Computed values

non-crystalline InGaZnO₄, O atom (bonded to 1 In, 1 Ga and 1 Zn; 3.74 Å from the defect) at an O vacancy holding one H (charge -1; as H on metal; the missing O was bonded to 2 In and 1 Ga; nearest metals Ga at 2.1 Å, Ga at 2.3 Å, In at 2.6 Å, In at 2.8 Å and In at 3.5 Å) by HSE06 on r2SCAN geometries (remark: such values missed their lab check; a learned potential made the glass; it may ionize in a larger cell; metals trap two of the electrons, and in HSE06 such forms are almost never as stable as charge +1) => electric quadrupole coupling constant C_Q of the O-17 nucleus 4.80 MHz
SiO₂ (amorphous) on Ga₂O₃(001) (β phase), mean line of the regular Ga atoms inside the β-Ga2O3 in a stack by HSE06 ΔSCF (remark: one small model of the interface) => difference of the Ga 2p binding energy from that of gaseous GaCl3 (the solid's counted from the valence band maximum of β-Ga2O3, and the gas's from the vacuum level) -11.60 eV